Simulation summary

rhombohedral TiSe₂ (space group R3̄m) by r2SCAN+D4 => visible light transmittance of a film 10 nm thick 62 %, spectral bandwidth of optical hyperbolicity 0.00 eV, CIELAB chroma C*_ab 21, lightness index L* 62, redness (a*) 19, yellowness (b*) 8
rhombohedral Ca₄O₃ (space group R3̄m) by DFT-r2SCAN => visible light transmittance of a film 10 nm thick 87 %, plasmonic figure of merit −ε′/ε″ at 633 nm 0.00, optical reflectivity at a wavelength of 633 nm 15 %, difference in reflectivity between polarization directions at a wavelength of 633 nm 2 points